Calculations on LaPdAs2 (space group R-3m) with PET-MAD-S 1.6 (machine-learned potential) (remark: doubtful: it relaxed to a cell whose proportions differ from the given one's by over 8%) yield an elastic constant C11 of 96.48 GPa, an elastic constant C12 of 65.05 GPa, an elastic constant C13 of 47.53 GPa, an elastic constant C33 of 136.9 GPa and an elastic constant C44 of -4.69 GPa.